crystal; space group; method; remark; maximum zone-center phonon frequency (no LO-TO splitting) [cm-1]
Tl2PbSnI6; P4/mmm; PBE; without LO-TO splitting; 113